Calculated properties

Task: estimate the r²SCAN+rVV10 result for Ba-substituted polar orthorhombic Hf$_{0.5}$Zr$_{0.5}$O$_2$ with Ba on 3.12% of cation sites and 1.56% of the O sites vacant to compensate it ((001) epitaxial film, -3% biaxial strain, alloy modeled by one Zr$_{16}$Hf$_{15}$BaO$_{63}$ SQS).
Answer: mean Born effective charge of Ba 2.89 e, mean Born effective charge of Hf 5.24 e, mean Born effective charge of Zr 5.31 e and mean Born effective charge of O -2.64 e